According to rev-vdW-DF2, the dissociation of adsorbed NiCl$_{2}$ into adsorbed NiCl and Cl on Ni/Si-terminated NiSi(111) with 7.8 preadsorbed Ni atoms per nm² (slab cell with a surface area of 1.16 nm²) (remark: the barrier may be too high, as the path starts above the reactants' lowest state; the saddle has no imaginary mode on a rigid slab) has a Ni–Cl distance in the transition state, breaking bond of 3.72 Å, a net Bader charge of the adsorbate at the transition state of -1.10 e and a change in forward activation energy on including zero-point energy of -0.01 eV.